non-crystalline HfO2 layer over a non-crystalline InGaZn4O7 underlayer, O vacancy (charge +2; 2.7 Å into the amorphous InGaZn4O7 from the interface; nearest its centre are Zn at 2.0 Å, Zn at 2.1 Å and O at 2.4 Å) in a stack
functional: PBEsol on HSE06 geometries
remark: atoms' shifts narrowly missed their lab check; one small model of the interface; includes a wider rearrangement of the stack
defect-induced initial-state ΔE_B(Zn 2p) for one atom at a distance of 2.7 Å from the defect center: 0.58 eV
defect-induced initial-state ΔE_B(Ga 2p) for one atom at a distance of 2.8 Å from the defect center: 0.28 eV
defect-induced initial-state O 1s binding-energy shift for one atom 2.9 Å from the defect center (lower-valued of 2 site types at that distance): 0.19 eV
initial-state O 1s BE shift due to the defect for the atom with the higher of 2 distinct values 2.9 Å from its center: 0.64 eV
defect-induced initial-state ΔE_B(O 1s) for one atom at a distance of 3.0 Å from the defect center: -0.30 eV
defect-induced initial-state ΔE_B(Zn 2p) for one atom at a distance of 3.1 Å from the defect center: 0.32 eV

non-crystalline HfO2 layer over a non-crystalline InGaZnO4 underlayer, O vacancy with added 2 H (charge +4; 5.5 Å into the amorphous InGaZnO4 from the interface; nearest its centre are H at 1.5 Å, O at 1.9 Å and Ga at 1.9 Å) in a stack
functional: PBEsol on HSE06 geometries
remark: atoms' shifts narrowly missed their lab check; one small model of the interface; includes a wider rearrangement of the stack; atoms move off their sites; the passivant doesn't stay bonded at the defect
defect-induced initial-state ΔE_B(Zn 2p) for one atom at a distance of 3.7 Å from the defect center: 1.24 eV
defect-induced initial-state ΔE_B(Ga 2p) for one atom at a distance of 3.9 Å from the defect center: 0.19 eV
defect-induced initial-state ΔE_B(Zn 2p) for one atom at a distance of 4.2 Å from the defect center: 0.43 eV
defect-induced initial-state ΔE_B(O 1s) for one atom at a distance of 4.4 Å from the defect center: 0.11 eV
defect-induced initial-state ΔE_B(O 1s) for one atom at a distance of 4.6 Å from the defect center: -0.08 eV
defect-induced initial-state ΔE_B(In 3d) for one atom at a distance of 4.8 Å from the defect center: 0.89 eV